First-principles data

Ru(0001), with a quarter layer of O in hcp hollows (2×2), Ru atom (in C7H5O2Ru; bonded to 7 C, and to 2 Ru of the surface) of reacted RuCpEt(CO)2 (split into C7H5O2Ru (on Ru) and C2H5 (on Ru)), coverage 0.99 per nm²
functional: r2SCAN ΔSCF on r2SCAN+rVV10 geometries
remark: its lab check passed, but had no case like this; other products may be lower; less sure for a transition metal in a compound
Ru 3d5/2 BE (vs. E_F, one-point calibration to experiment): 280.40 eV
ruthenium 3d5/2 core-electron binding energy shift (ΔCEBE) from the same level in the substrate: 0.40 eV
initial-state contribution to the Ru 3d5/2 core-level shift relative to the substrate peak: -0.01 eV
Ru 3d5/2 final-state shift vs. the substrate line: 0.41 eV